At the linear response in PBEsol, with spin-orbit coupling level, Heusler Ga₂IrLi shows an electron-phonon coupling λ, with spin-orbit coupling of 0.80.